Computed values

formula & space group & case & method & remark & RPBE energy of H$_2$O fragments coadsorbed on neighboring sites [eV] \\
\hline
Nb2NiAs & P21/m & (100) surface & RPBE & on (100), next to Nb and Ni & -0.80 \\
Co$_2$SiZn(102) surface & P4/mmm & - & RPBE & on (102), O next to Co and Zn, H to Co & -0.48 \\